Calculated properties

CsAgSn3 in I4mm was studied in r2SCAN, where its density equals 6.43 g cm⁻³, its E_hull (compound itself excluded from the hull) equals 73 meV atom⁻¹, its E_coh equals 2.81 eV atom⁻¹ and its DOS at the Fermi level equals 0.46 per eV per atom.